Simulation summary

Ti2AlN [P63/mmc], Ge migration by the vacancy mechanism, on Al's site, paired with a vacancy of Al | r²SCAN (remark: not checked against measurements) | impurity–vacancy binding energy (positive if attractive) 0.22 eV
AlIr [Pm$\bar{3}$m, No. 221], copper diffusing by the vacancy mechanism, replacing iridium, with an iridium-site vacancy as its partner | PBEsol on r2SCAN geometries (remark: not checked against measurements; may not be converged with the cell's size) | impurity–vacancy binding energy (positive if attractive) -0.14 eV
Al$_{3}$Ni$_{2}$ [P$\bar{3}$m1, No. 164], manganese diffusing by the vacancy mechanism, replacing nickel, with a nickel-site vacancy as its partner | RPBE on r2SCAN geometries (remark: not checked against measurements) | impurity–vacancy binding energy (positive if attractive) 0.13 eV
AlOs [Pm$\bar{3}$m, No. 221], zirconium diffusing by the vacancy mechanism, replacing aluminum, with an aluminum-site vacancy as its partner | r²SCAN (remark: not checked against measurements; in the lowest pair an atom of Os has filled the Al vacancy and left its own site empty) | impurity–vacancy binding energy (positive if attractive) 0.24 eV
niobium carbide [Fm$\bar{3}$m, No. 225], silver diffusing by the vacancy mechanism, replacing niobium, with a niobium-site vacancy as its partner | optB86b-vdW on r2SCAN geometries (remark: not checked against measurements; the host rearranges differently round the pair and the lone vacancy) | impurity–vacancy binding energy (positive if attractive) 0.24 eV
rhodium aluminide [Pm$\bar{3}$m, No. 221], copper diffusing by the vacancy mechanism, replacing aluminum, with an aluminum-site vacancy as its partner | r²SCAN (remark: not checked against measurements) | impurity–vacancy binding energy (positive if attractive) -0.15 eV
divanadium nitride [P$\bar{3}$1m, No. 162], rhodium diffusing by the vacancy mechanism, replacing vanadium, with a vanadium-site vacancy as its partner | optB86b-vdW on r2SCAN geometries (remark: not checked against measurements) | impurity–vacancy binding energy (positive if attractive) 0.45 eV
scandium trialuminide [Pm$\bar{3}$m, No. 221], bismuth diffusing by the vacancy mechanism, replacing aluminum, with an aluminum-site vacancy as its partner | r²SCAN (remark: not checked against measurements) | impurity–vacancy binding energy (positive if attractive) 0.62 eV
niobium nitride [P$\bar{6}$m2, No. 187], germanium diffusing by the vacancy mechanism, replacing nitrogen, with a nitrogen-site vacancy as its partner | PBEsol on r2SCAN geometries (remark: not checked against measurements; a structure wasn't relaxed in its final electronic state) | impurity–vacancy binding energy (positive if attractive) 0.34 eV
MoSi2 [I4/mmm], Ir migration by the vacancy mechanism, on Mo's site, paired with a vacancy of Mo | PBEsol on r2SCAN geometries (remark: not checked against measurements; may not be converged with the cell's size) | impurity–vacancy binding energy (positive if attractive) 0.32 eV
Ta2AlC [P63/mmc], Ni migration by the vacancy mechanism, on Al's site, paired with a vacancy of Al | RPBE on r2SCAN geometries (remark: not checked against measurements) | impurity–vacancy binding energy (positive if attractive) -0.12 eV
AuAl2 [Fm-3m], Ir migration by the vacancy mechanism, on Al's site, paired with a vacancy of Al | optB86b-vdW on r2SCAN geometries (remark: not checked against measurements) | impurity–vacancy binding energy (positive if attractive) 1.28 eV
ruthenium monosilicide [Pm$\bar{3}$m, No. 221], copper diffusing by the vacancy mechanism, replacing silicon, with a silicon-site vacancy as its partner | optB86b-vdW on r2SCAN geometries (remark: not checked against measurements; may not be converged with the cell's size) | impurity–vacancy binding energy (positive if attractive) -0.23 eV
titanium silicon carbide [P6$_{3}$/mmc, No. 194], rhenium diffusing by the vacancy mechanism, replacing silicon, with a silicon-site vacancy as its partner | PBEsol on r2SCAN geometries (remark: not checked against measurements) | impurity–vacancy binding energy (positive if attractive) 0.07 eV
HfC [Fm-3m], Os migration by the vacancy mechanism, on C's site, paired with a vacancy of C | RPBE on r2SCAN geometries (remark: not checked against measurements) | impurity–vacancy binding energy (positive if attractive) 0.58 eV
AlTi$_{2}$C [P6$_{3}$/mmc, No. 194], palladium diffusing by the vacancy mechanism, replacing aluminum, with an aluminum-site vacancy as its partner | RPBE on r2SCAN geometries (remark: not checked against measurements) | impurity–vacancy binding energy (positive if attractive) 0.16 eV
HfB2 [P6/mmm], Y migration by the vacancy mechanism, on Hf's site, paired with a vacancy of Hf | RPBE on r2SCAN geometries (remark: not checked against measurements; may not be converged with the cell's size) | impurity–vacancy binding energy (positive if attractive) -0.15 eV
Ru2Al3 [I4/mmm], Be migration by the vacancy mechanism, on Al's site, paired with a vacancy of Al | PBEsol on r2SCAN geometries (remark: not checked against measurements) | impurity–vacancy binding energy (positive if attractive) -0.03 eV
AlSc [Pm$\bar{3}$m, No. 221], yttrium diffusing by the vacancy mechanism, starting from Y_Al + V_Al, lowest-energy pair with Y moved to the Sc site | RPBE on r2SCAN geometries (remark: not checked against measurements; the host rearranges differently round the pair and the lone vacancy) | impurity–vacancy binding energy (positive if attractive) 0.60 eV
WC [P-6m2], Ge migration by the vacancy mechanism, on W's site, paired with a vacancy of W | optB86b-vdW on r2SCAN geometries (remark: not checked against measurements) | impurity–vacancy binding energy (positive if attractive) 0.75 eV
ruthenium aluminide [Pm$\bar{3}$m, No. 221], rhodium diffusing by the vacancy mechanism, replacing aluminum, with an aluminum-site vacancy as its partner | optB86b-vdW on r2SCAN geometries (remark: not checked against measurements; a lower, disordered structure isn't counted; the vacancy wasn't relaxed in its final electronic state; in the lowest pair an atom of Ru has filled the Al vacancy and left its own site empty) | impurity–vacancy binding energy (positive if attractive) 0.80 eV
NbAl3 [I4/mmm], Ru migration by the vacancy mechanism, starting from Ru on Al's site and a vacancy of Al, whose lowest pair has Ru moved to Nb's site | RPBE on r2SCAN geometries (remark: not checked against measurements; a lower resting form in this method isn't counted; the host rearranges differently round the pair and the lone vacancy) | impurity–vacancy binding energy (positive if attractive) -0.16 eV
ZrN [Fm-3m], Ca migration by the vacancy mechanism, on Zr's site, paired with a vacancy of Zr | PBEsol on r2SCAN geometries (remark: not checked against measurements) | impurity–vacancy binding energy (positive if attractive) 0.03 eV
niobium disilicide [P6$_{2}$22, No. 180], aluminum diffusing by the vacancy mechanism, replacing silicon, with a silicon-site vacancy as its partner | RPBE on r2SCAN geometries (remark: not checked against measurements) | impurity–vacancy binding energy (positive if attractive) -0.01 eV